DFT results

rev-vdW-DF2 predicts that the band of the skeletal bend at Si bonded to C and three O (mixed with the symmetric Si-O stretch of O bonded to two Si; the higher in wavenumber of 2 such; one mode per cell) at the reacting site after the step O-H* + SiPh(OMe)3 → O-SiPh(OMe)2* + MeOH on amorphous SiO2 with 4.1 OH per nm² (1.5 nm² cell) (remark: not checked against measurements; one small patch, and a learned potential made the glass; the product may have lower forms; less sure, as it couples to atoms that were held) has an infrared intensity (per cell, field normal to the surface) of 8.9 km/mol.